{"compound": "underdense amorphous InGaZnO4 of density 4.75 g/cm³", "system": "O atom (bonded to 1 Ga and 2 Zn; 3.80 Å from the defect) at an O vacancy holding two H (charge +2; as one H on metal and a hydroxyl; the missing O was bonded to 2 In and 1 Ga; nearest metals Ga at 1.7 Å, In at 2.0 Å, In at 2.4 Å, Ga at 3.3 Å and Zn at 3.8 Å)", "method": "r²SCAN", "remark": "such values missed their lab check; a learned potential made the glass; the sign means little, as η is near 1", "quadrupole coupling C_Q of ¹⁷O [MHz]": -3.84, "field-gradient asymmetry η": 0.99}
{"compound": "Sb(SiMe3)3 adsorbed on α-cristobalite SiO2(101) with 4.9 single silanols per nm²", "system": "coverage 0.61 × 10¹⁴ cm⁻², molecular state", "method": "r²SCAN+rVV10", "net Bader charge on the adsorbate [e]": 0.12, "vacuum level shift on adsorption [eV]": -0.51}
{"compound": "isolated slab with 6 metal-atom layers built from bulk antipolar Pbca HfO2 in the (010) orientation", "system": "hkl relative to a 10.0 Å × 5.2 Å × 5.0 Å cell, unpassivated", "method": "one-shot HSE06 on r²SCAN+rVV10 orbitals and geometries", "remark": "not checked against measurements", "surface energy (mean of both faces) [J/m²]": 1.76, "energy relative to the bulk monoclinic (P21/c) phase [meV per cation]": 517.4, "energy of the crystal that it was cut from relative to the bulk monoclinic (P21/c) phase [meV per cation]": 56.9}
{"compound": "an isolated pair of neutral Te and W atoms", "system": "lowest electronic state found, relative to the separate atoms", "method": "scalar-relativistic LDA", "remark": "not checked against measurements; lacks spin-orbit coupling, which matters here", "interaction energy (1.1 Å apart) [eV]": 189.8, "interaction energy (1.2 Å apart) [eV]": 123.4, "interaction energy (1.3 Å apart) [eV]": 80.92, "interaction energy (1.4 Å apart) [eV]": 53.46, "interaction energy (1.5 Å apart) [eV]": 34.20, "interaction energy (1.6 Å apart) [eV]": 20.40}
{"compound": "bond scission of adsorbed Mo(CH2CHCHCH2) that gives Mo(CH2CHCHCH)* and H* on molybdenum (110)", "method": "harmonic transition-state theory on rev-vdW-DF2", "remark": "this method missed its lab check on barriers", "log10 of the forward rate constant in s⁻¹ (200 °C)": 6.9, "log10 of the forward rate constant in s⁻¹ (300 °C)": 8.0, "log10 of the forward rate constant in s⁻¹ (400 °C)": 8.9, "log10 of the backward rate constant in s⁻¹ (300 °C, per site at unit coverages)": 3.8}
{"compound": "intermetallic Al3Sc", "space_group": "Pm-3m", "system": "freestanding 0.92-nm-diameter nanowire oriented along the [100] direction, 16-atom Al12Sc4 repeat unit", "method": "PBEsol on rescaled r²SCAN geometries", "density of states at the Fermi level [states/(eV atom)]": 0.389}
{"compound": "intermetallic RuAl", "space_group": "Pm-3m", "system": "Zr substituting for Al", "method": "LAK + defect scattering theory", "remark": "not checked against measurements", "residual resistivity in the dilute limit [μΩ cm per at.%]": 4.15}
{"compound": "chlorine-covered silicon (001)-2×1 surface with its in-plane lattice parameter changed by +3.0%", "system": "reaction SiCl2(g) + Cl* → SiCl3* (insertion in a surface bond) at a surface Si atom, 2.51 nm² supercell", "method": "ωB97M-V//r²SCAN+rVV10", "remark": "not checked against measurements", "adsorption energy before reaction (negative if bound) [eV]": -0.30, "reaction energy (from the separated reactants to the product) [eV]": -1.67}
{"compound": "pristine Ru(0001)", "system": "Cl atom (bonded to 3 Ru of the surface) of the adsorbed product of the step TiCl4 → TiCl3* + Cl*, adsorbed at an areal density of 0.99/nm²", "method": "r²SCAN on r²SCAN+rVV10 geometries", "remark": "the product may have lower forms", "Bader charge of Cl (ground state) [e]": -0.47, "Bader charge of Cl (with the core hole, counting its charge) [e]": -0.03, "adsorbate's gain of Bader electrons with the core hole (which overstates the charge transfer)": 0.63}
{"compound": "gas-phase reaction AsH2(tBu) + HF → AsH(tBu)F + H2", "method": "ωB97M(2)//PBE0-D3(BJ)", "reaction enthalpy at 298 K [kJ/mol]": -0.4}
{"compound": "P21/c phase of ZrO2", "system": "on a (001) polar-phase template at +1% epitaxial strain, each phase in its own minimum-energy orientation", "method": "r²SCAN+rVV10", "mean Born effective charge of Zr [e]": 5.30, "mean Born effective charge of O [e]": -2.65}
{"compound": "bare (0001) surface of α-Al2O3", "system": "surface Al atom (bonded to 3 O, and to F of the adsorbate; 0.4 Å above the adsorbate-free surface's top heavy atom) beside intact adsorbed BF3, adsorbed at an areal density of 0.73/nm²", "method": "HSE06 ΔSCF on r²SCAN+rVV10 geometries", "remark": "its lab check passed, but had no case like this; partly dissociated, with a bond stretched by over 18%; its calibration, in a metal, may not carry over", "core-level Al 2p3/2 binding energy (from the vacuum level of the adsorbate-free surface, calibrated to one measured line) [eV]": 79.20}
{"compound": "MoP (molybdenum phosphide)", "space_group": "P-6m2", "system": "isolated 4.93 nm thick (0001) slab, 31 atomic layers thick, Mo-terminated top and bottom, current in the [11-20] direction at 300 K", "method": "PBEsol on rescaled r²SCAN geometries", "remark": "not checked against measurements", "ballistic conductance per width (Fermi level shifted by -0.2 eV) [G₀/nm]": 37.9, "ballistic conductance per width (Fermi level shifted by -0.1 eV) [G₀/nm]": 38.7, "ballistic conductance per width (Fermi level shifted by +0.1 eV) [G₀/nm]": 36.6, "ballistic conductance per width (Fermi level shifted by +0.2 eV) [G₀/nm]": 35.9}
{"compound": "Ge", "space_group": "Fd-3m", "system": "P_Ge at the (111) intrinsic stacking fault, in the q = +1 charge state", "method": "r²SCAN (VASP)", "remark": "not checked against measurements", "segregation energy (on the site nearest the fault plane, negative if bound) [eV]": -0.024}
{"compound": "amorphous Si3N4 with 4.3 NH2 and 4.3 NH per nm²", "system": "reaction N-H* + Ti(NMe2)4 → N-Ti(NMe2)3* + HNMe2 (Ti(NMe2)4 = tetrakis(dimethylamido)titanium) at a full inhibitor layer of acetylacetone (enol) (bound by Hacac + NH2* → C5H7O2* + NH3; 3.4 per nm²), less one molecule per cell,, 1.16 nm² cell, gas at 10 Pa", "method": "transition-state theory on ωB97M-V//r²SCAN+rVV10", "remark": "not checked against measurements; a higher saddle may lie on the way; from a constrained structure, not a true saddle; its edge-sharing tetrahedra may be unusually reactive; one patch of a glass that a learned potential made; the slab has a lower form; with estimated vibrations", "Arrhenius activation energy of the reaction from the adsorbed state (250 °C) [eV]": 2.50, "log10 of the rate constant of the reaction from the adsorbed state in s⁻¹ (250 °C)": -11.0, "log10 of the reverse rate constant in s⁻¹ (250 °C)": 8.9, "log10 of the reaction probability per collision (250 °C)": -26.1}